First-principles data

Crystal & Symmetry & System & Method & Remark & Result & measured \\
\hline
AgBiS & Pnma & - & r²SCAN & - & mass density 6.798 g/cm3; mean NN distance 2.529 Å; unit-cell edge length a 12.37 Å; b-axis length 4.388 Å; lattice parameter c 6.278 Å; average Bi-site bond length (4 nearest neighbors) 2.943 Å & - \\
trigonal selenium & - & - & QSGW & - & computed E_gap 1.95 eV & band gap = 1.8 eV (298 K) \\
RhPt2Zn & P4/mmm & - & HSE06 & - & θD^el 313.9 K & - \\
Mg2Zn2STe3 & Pmm2 & +1% uniaxial strain along [100] & LDA & - & strain energy 0.452 meV/atom; uniaxial stress σ (positive in tension) 0.561 GPa & - \\
Cu2MgGeTe4 & I-4 & - & PBEsol0 & - & cell volume per atom 27.7 A^3/atom & - \\
SbAs5P6 & No. 157 & - & HSE06+D3(BJ) & doubtful: it relaxed to a cell whose proportions differ from the given one's by over 8% & average DOS within approximately ±0.4 eV of the Fermi level 0.131 states/eV per atom; energy of mixing ΔE_mix (reference states: AsP and SbP, both in space group P-3m1) 5.937 meV/atom & - \\
MgGa2HfO6 & No. 146 & - & HSE06 & - & computed E_gap 5.46 eV & - \\
AgPtCuAl & No. 47 & - & GGA-PBEsol & - & speed of sound (shear waves, polycrystal) 2.084 km s⁻¹; θD^el 288.8 K & - \\
Ag2LiGaF6 & No. 225 & - & MVS & - & electron band mass 0.48 m_0 & - \\
NiAuPb2 & No. 164 & - & HSE06 & - & compression modulus 75 GPa & - \\
Cs2RbPF6 & No. 225 & - & SCAN & - & harmonic average of the effective mass of holes over crystal directions 1.780 m_0 & - \\
Ca2Pd2Zn & Immm & - & r²SCAN & - & intrinsic resistivity at 300 K 9.3 μΩ cm & - \\